hydroxylated monoclinic HfO2(-111), with 2.3 terminal OH and 2.3 bridging OH per nm², C atom (in C3H9Si; bonded to 3 H and Si; one of 3 alike) of reacted SiMe3(OMe) (split into C3H9Si (on O) and CH3O (on Hf)), coverage 0.76 per nm² / PBEsol ΔSCF on r2SCAN+rVV10 geometries (remark: its lab check passed, but had no case like this; other products may be lower) / binding energy Eb of the carbon 1s level with respect to the vacuum level of the surface without adsorbates (calibrated to one measured line): 289.30 eV
bare RuAl(110), C atom (in C11H22HfN3; bonded to H and 2 C, and to Ru of the surface; one of 2 alike) of reacted HfCp(NMe2)3 (split into C11H22HfN3 (on Al and Ru) and H (on Ru)), coverage 1.00 per nm² / PBEsol ΔSCF on r2SCAN+rVV10 geometries (remark: its lab check passed, but had no case like this; other products may be lower) / carbon 1s electron binding energy below the Fermi level after calibration against a single experimental peak: 284.09 eV
bare Mo(110), C atom (bonded to N and 2 C, and to Mo of the surface; C-N 1.40 Å, C-C 1.41 to 1.45 Å, C-surface Mo 2.19 Å) of intact adsorbed benzotriazole, coverage 0.89 per nm² / RPBE ΔSCF on r2SCAN+rVV10 geometries (remark: its lab check passed, but had no case like this) / carbon 1s electron binding energy below the Fermi level after calibration against a single experimental peak: 285.38 eV
Ir(111)-(2×2) with 0.25 ML of O in fcc sites, C atom (in C2H5; bonded to 2 H and C, and to O of the surface) of reacted AlEt3 (split into C4H10Al (on Ir and O) and C2H5 (on O)), at a coverage of 0.98/nm² / PBEsol ΔSCF on r2SCAN+rVV10 geometries (remark: its lab check passed, but had no case like this; other products may be lower) / carbon 1s electron binding energy below the Fermi level after calibration against a single experimental peak: 285.82 eV
(101) face of alpha-cristobalite SiO2 carrying 4.9 hydroxyls per square nanometre as single silanols, C atom (bonded to 3 H and C; one of 3 alike) of intact adsorbed Y(MeCp)3, at a coverage of 0.61/nm² / HSE06 ΔSCF on r2SCAN+rVV10 geometries (remark: its lab check passed, but had no case like this) / binding energy Eb of the carbon 1s level with respect to the vacuum level of the surface without adsorbates (calibrated to one measured line): 290.11 eV
gaseous 1,3-diisopropyltriazene (Htriaz), C atom (bonded to 3 H and C; C-C 1.53 Å; one of 2 alike), gas phase, single molecule / PBEsol ΔSCF on r2SCAN+rVV10 geometries / C 1s XPS binding energy on the vacuum scale with single-line experimental calibration: 290.54 eV / XPS chemical shift of C 1s vs. C bonded to 4 H in CH4(g): -0.30 eV
Ru(0001)-p(2×2)-O (θ = 1/4, hcp sites), C atom (in C14H17Ru; bonded to 2 H and 2 C; one of 2 alike) of the adsorbed product of the step Ru(EtCp)2 → C14H17Ru* + H* (Ru(EtCp)2 dissociates at a C-H bond of an ethyl's CH3), at a coverage of 0.99/nm² / PBEsol ΔSCF on r2SCAN+rVV10 geometries (remark: its lab check passed, but had no case like this; the product may have lower forms) / carbon 1s electron binding energy below the Fermi level after calibration against a single experimental peak: 284.72 eV
gaseous ethanethiol (EtSH), C atom (bonded to 2 H, C and S), gas phase, single molecule / PBEsol ΔSCF on r2SCAN+rVV10 geometries / C 1s XPS binding energy on the vacuum scale with single-line experimental calibration: 291.58 eV / XPS chemical shift of C 1s vs. C bonded to 4 H in CH4(g): 0.74 eV